| crystal | space group | system | method | result |
|---|---|---|---|---|
| Rh2IrV3 | No. 12 | - | PET-OMat-S (machine-learned potential) | lowest optical phonon at the zone centre (negative if imaginary) 68.20 cm⁻¹ |
| AuAg3 | I4/mmm | -2% biaxial strain in the (001) plane | EAM (force field) | lowest optical phonon at the zone centre (negative if imaginary) 97.55 cm⁻¹ |
| Co3MoSi4 | No. 146 | - | PET-OMat-S (machine-learned potential) | lowest optical phonon at the zone centre (negative if imaginary) 148.8 cm⁻¹ |
| ordered CsSnCl2.5I0.5 | No. 38 | +2% biaxial strain in the (001) plane, other dimensions held | MACE-MPA-0 (machine-learned potential) | lowest optical phonon at the zone centre (negative if imaginary) -108.0 cm⁻¹ |
| Ir3YB2 | No. 191 | - | PBEsol | lowest optical phonon at the zone centre (negative if imaginary) 56.29 cm⁻¹ |
| ordered Fe3Sn0.5Ge0.5 | No. 123 | on the lattice of Fe6AlGe | PBEsol | lowest optical phonon at the zone centre (negative if imaginary) 133.8 cm⁻¹ |
| Nb2Ba2O7 | No. 12 | +3% uniaxial strain along [010] | PBEsol | lowest optical phonon at the zone centre (negative if imaginary) 57.42 cm⁻¹; mean electronic relative permittivity 3.340; long-wavelength refractive index (mean over directions) 1.827 |
| CaMg2H6 | P4/mmm | +1.6% biaxial strain in the (110) plane | PBEsol | lowest optical phonon at the zone centre (negative if imaginary) 134.1 cm⁻¹; mean electronic relative permittivity 4.032; long-wavelength refractive index (mean over directions) 2.008 |
| PbCo2La2Si | No. 99 | - | PBEsol | lowest optical phonon at the zone centre (negative if imaginary) 72.52 cm⁻¹ |
| Rb2NaInI4 | P2/m | +1.5% biaxial strain in the (100) plane, other dimensions held | r2SCAN | lowest optical phonon at the zone centre (negative if imaginary) 23.30 cm⁻¹; mean electronic relative permittivity 3.332; long-wavelength refractive index (mean over directions) 1.825 |
| SrB2SiO6 | No. 148 | - | MACE-MPA-0 (machine-learned potential) | lowest optical phonon at the zone centre (negative if imaginary) 131.8 cm⁻¹ |
| GaCd2AgSe4 | No. 31 | on the lattice of AgCd2GaS4 | r2SCAN | lowest optical phonon at the zone centre (negative if imaginary) -25.93 cm⁻¹ |